Simulation summary

[Pb(CH2N5)2(H2O)3](aq), roughly square pyramidal, singlet, ligand bound by 2 ring N; ligand, in any protonation state: 5-aminotetrazolate by B3LYP-D4/C-PCM with 12 explicit outer waters → average Pb–N(ring) bond length 2.518 Å, mean Pb–O(water) bond distance 2.717 Å, no. of H-bonds donated to outer H₂O 3, n_HB accepted from outer-shell waters 7